{"compound": "SrRh2H7", "space_group": "I4/mmm", "system": "spin-restricted", "method": "r2SCAN meta-GGA", "crystallographic density D_x [g cm⁻³]": 4.92, "cohesion energy [eV atom⁻¹]": 3.09, "N(E_F) [per eV per atom]": 0.14}
{"compound": "BaGdFe2O5", "space_group": "Pmma", "method": "r²SCAN+U", "crystallographic density D_x [g cm⁻³]": 6.78, "energy relative to competing phases [meV per atom]": 10}